Calculated properties

formula & system & functional & remark & result \\
\hline
AlH(CH$_{3}$O)* splitting into AlH* and CH$_{3}$O* on the (110) facet of D0₂₃-ZrAl$_{3}$, Al-terminated & - & optB88-vdW//rev-vdW-DF2 & the same calculation in rev-vdW-DF2 missed its lab check & forward barrier E$_{a}$,fwd, referenced to the adsorbed reactant 0.62 eV \\
HCOOH* → HCOO* + H* on Mo(321) already carrying 2.7 × 10¹⁴ CH$_{2}$CHCH$_{2}$/cm² & supercell area of 1.11 nm² & r²SCAN+rVV10//rev-vdW-DF2 & the same calculation in rev-vdW-DF2 missed its lab check on clean surfaces' barriers & forward barrier E$_{a}$,fwd, referenced to the adsorbed reactant 0.29 eV; E$_{a}$,rev (from separately adsorbed products) 1.62 eV; E$_{TS}$(covered) − E$_{TS}$(clean), both relative to the gas phase -0.16 eV \\